DFT results

The reaction Te-O + H2O → Te-OH + H-O of one molecule with one Te-O bond in vitreous TeO2 (reactant state with the molecule at the site, one scissile bond of 2.11 Å picked for a low-energy TS, attacked Te centre bearing 4 O, departing O bearing 2 Te at 125° to the scissile bond) was studied in r2SCAN+rVV10 (remark: a learned potential made the glass), where its r(Te_attacked–O_leaving) equals 2.10 Å, its interatomic distance from the attacked Te center to the O of the reacting molecule equals 2.54 Å, its distance d(O–H) between the molecule's O and the H being transferred equals 0.98 Å and its d(O_leaving–H_transferred) equals 2.85 Å.